DFT results

compound & symmetry & method & r2SCAN band gap without spin-orbit coupling [eV] \\
\hline
RbTlCa2F6 & Fm-3m & DFT-r2SCAN & 5.88 \\
CaIn2SnCl6 & R3 & DFT-r2SCAN & 3.20 \\
MgZn2Br6·6H2O & Immm & DFT-r2SCAN & 4.37 \\
Y2CrN4 & P21/m & DFT-r2SCAN & 1.45 \\
Rb2SiOS2 & C2/m & DFT-r2SCAN & 4.02 \\
Y2Pd2O7 & Fd-3m & DFT-r2SCAN & 1.33 \\
Fr2NaAsO4 & P21/m & DFT-r2SCAN & 4.14 \\
brownmillerite dicalcium aluminate & - & DFT-r2SCAN & 4.34 \\
Rb2PdF6 & P63mc & DFT-r2SCAN & 2.87 \\
KSiF5 & Imm2 & DFT-r2SCAN & 7.66 \\
La2MgN2I2 & I4/mmm & DFT-r2SCAN & 0.79 \\
Pb5I2F8 & R3m & DFT-r2SCAN & 3.23 \\
GeNb2O6 & R3m & DFT-r2SCAN & 2.23 \\
LaAcAs2 & R-3m & DFT-r2SCAN & 0.18 \\
Tl2TeSe4 & C2/m & DFT-r2SCAN & 0.48 \\
HgZnSe2 & P-4m2 & DFT-r2SCAN & 0.40 \\